Computed values

Ba2 O6 Ru1 Ti1 (space group Fm-3m), starting from the I4/m structure | DFT-PBE | D_calc 6.565 g/cc | average nearest-neighbour interatomic distance 2.178 Å | unit-cell edge length a 8.071 Å | minimum distance from Ru to any other atom 2.028 Å